{"formula": "W", "sg": "Im-3m", "case": "suspended 1.04 nm diameter [110]-oriented nanowire, 24 atoms per period", "xc": "PBEsol + non-self-consistent spin-orbit coupling on rescaled r²SCAN geometries", "remark": "run without spin, though it may be magnetic", "density of states at the Fermi level [states/(eV atom)]": 0.921}
{"formula": "short-circuited LaNiO3(001)/Hf0.5Zr0.5O2(001)/LaNiO3(001) capacitor with a polar Pca2_1 film and LaO-terminated electrodes", "case": "8 cation planes thick, ordered alloy, cubic perovskite LaNiO3 strained to fit the film, abrupt single-domain model, polarization counted from cubic fluorite, at the interface that the polarization points toward", "xc": "r²SCAN+rVV10", "remark": "not checked against measurements; the electrode is strained by up to 6.2%; an electrode reconstructed", "areal density of contacts from the film's Hf to the electrode's O [per nm²]": 7.6, "shortest length of contacts from the film's Hf to the electrode's O [Å]": 2.10, "mean length of contacts from the film's Hf to the electrode's O [Å]": 2.13, "areal density of contacts from the film's Zr to the electrode's O [per nm²]": 7.6, "shortest length of contacts from the film's Zr to the electrode's O [Å]": 2.12, "mean length of contacts from the film's Zr to the electrode's O [Å]": 2.14}
{"formula": "gas-phase reaction Ge(dmap)2 → Ge(dmap) + dmap", "case": "dmap: 1-dimethylamino-2-propoxo", "xc": "a collision-limit estimate on ωB97M-V//PBE0-D3(BJ)", "remark": "not checked against measurements", "log10 of an upper bound on the high-pressure rate constant in s⁻¹ (200 °C)": -23.0, "log10 of an upper bound on the high-pressure rate constant in s⁻¹ (300 °C)": -15.2, "log10 of an upper bound on the high-pressure rate constant in s⁻¹ (400 °C)": -9.7}
{"formula": "gaseous InMe3(thf)⁻", "case": "doublet, in loosely held pieces, anion of: trimethyl(tetrahydrofuran)indium", "xc": "ωB97X-D3(BJ)", "remark": "the ion is at best metastable", "shortest In-C distance [Å]": 2.236, "In-O distance [Å]": 5.681}
{"formula": "amorphous In-Ga-Zn oxide (In:Ga:Zn = 2:1:1)", "case": "Zn atom (bonded to 4 O; 3.26 Å from the defect) at interstitial H (charge -1; as a hydroxyl; nearest metals In at 2.6 Å, Zn at 2.6 Å, In at 2.6 Å, In at 2.6 Å and Zn at 2.7 Å)", "xc": "LAK on r²SCAN geometries", "remark": "such values missed their lab check; a learned potential made the glass; it may ionize in a larger cell; metals trap two of the electrons, and in HSE06 such forms are almost never as stable as charge +1", "quadrupole coupling C_Q of ⁶⁷Zn [MHz]": -23.3}
{"formula": "a-SiO2 (4.1 OH/nm²)", "case": "Si atom (in C4H11O2Si; bonded to 2 O and C, and to O of the surface) of the adsorbed product of the step O-Si(nPr)(OMe)2* + H2O → O-Si(nPr)(OH)(OMe)* + MeOH (earlier: Si(nPr)(OMe)3 binds at O-H and loses OMe as MeOH), areal coverage of 0.69 per square nanometer", "xc": "HSE06 ΔSCF on r²SCAN+rVV10 geometries", "remark": "not checked against measurements; one small patch, and a learned potential made the glass; the surface is metastable, as it has a lower form; the product may have lower forms", "core-level Si 2p3/2 binding-energy shift (relative to Si bonded to 3 O and C in gaseous Si(nPr)(OMe)3) [eV]": 0.36}
{"formula": "a-Al2O3 (7.2 OH/nm²)", "case": "reaction [C4H12NSi]* + Mo(cht)(CO)3 → [C4H12NSi]Mo(cht)(CO)2* + CO (Mo(cht)(CO)3 = tricarbonyl(cycloheptatriene)molybdenum) at a full inhibitor layer of bis(dimethylamino)dimethylsilane (bound by SiMe2(NMe2)2 + H* → SiC4H12N* + C2H7N; 1.8 per nm²), 1.11 nm² supercell", "xc": "optB88-vdW//r²SCAN+rVV10", "remark": "not checked against measurements; one patch of a glass that a learned potential made; the slab has a lower form", "reaction energy (from the separated reactants to the adsorbed products) [eV]": 0.69, "reaction energy (from the separated reactants to the separated products) [eV]": 0.95}
{"formula": "(010)-oriented YF3 surface", "case": "ligand transfer F* + Al(CH3)3 → CH3* + AlF(CH3)2, which hands CH3 to a top Y atom (originally bonded to 8 F), 1.66 nm² surface cell", "xc": "r²SCAN+rVV10", "remark": "this method missed its lab check on barriers; a higher saddle may lie on the way; a lower path may exist; the saddle may be that of another motion", "activation barrier (from the adsorbed state) [eV]": 1.21, "transition-state energy (relative to the separated reactants) [eV]": -0.04, "reverse barrier (from the adsorbed products) [eV]": 1.10, "overall barrier (largest rise from any state to a later one, desorption included) [eV]": 2.04}